First-principles data

SnSi$_{7}$C$_{2}$Ge$_{6}$ (space group Imm2, orthorhombic) was studied in r2SCAN meta-GGA, where its lattice parameter a equals 7.538 Å, its length of lattice vector b equals 7.583 Å and its c lattice constant equals 10.65 Å.

A Sr dopant on an Y site (site 3 of 3) in Ag$_{4}$Y$_{3}$Mg (space group P4/mmm, tetragonal) (1 of 12 replaced) was studied in r2SCAN meta-GGA, where its lattice parameter a equals 5.047 Å, its c lattice constant equals 7.180 Å, its average distance from the dopant site to its 8 nearest neighbors equals 3.275 Å and its change in average atomic volume equals 1.314 %.

W2GaSi3 (space group P4mm) was studied in r2SCAN meta-GGA, where its lattice parameter a equals 3.219 Å and its c lattice constant equals 8.035 Å.

Within r2SCAN meta-GGA, a Na dopant on a Ca site in CuYCaSTe$_{2}$ (space group Cmcm, orthorhombic) (1 of 6 replaced) is found to have a lattice parameter a of 4.115 Å, a length of lattice vector b of 14.06 Å, a c lattice constant of 10.47 Å, an average distance from the dopant site to its 2 nearest neighbors of 2.984 Å and a change in average atomic volume of 0.026 %.

Within r²SCAN+D3(BJ), a Se dopant on a S site (site 4 of 5) in Mo$_{3}$ZrS$_{5}$Te$_{3}$ (space group P3m1, trigonal) (1 of 20 replaced) is found to have a lattice parameter a of 3.349 Å, a c lattice constant of 26.26 Å, an average distance from the dopant site to its 3 nearest neighbors of 2.608 Å and a change in average atomic volume of 0.381 %.

Within r2SCAN meta-GGA, HgZn2SeTe2 (space group Pm) is found to have a lattice parameter a of 7.511 Å, a length of lattice vector b of 4.330 Å and a c lattice constant of 10.60 Å.

A Ge dopant on a Si site in Mg$_{3}$Si$_{2}$ (space group P4/mbm, tetragonal) (1 of 16 replaced) was studied in r2SCAN meta-GGA, where its lattice parameter a equals 6.891 Å, its c lattice constant equals 4.019 Å, its average nearest-neighbor distance at the doped site equals 2.388 Å and its change in average atomic volume equals 0.251 %.

A Re dopant on a Sn site in SnSb$_{2}$Te$_{4}$ (space group R$\bar{3}$m, rhombohedral) (1 of 4 replaced) was studied in r²SCAN+rVV10, where its lattice parameter a equals 4.337 Å, its c lattice constant equals 41.19 Å, its average distance from the dopant site to its 6 nearest neighbors equals 2.729 Å and its change in average atomic volume equals -1.963 %.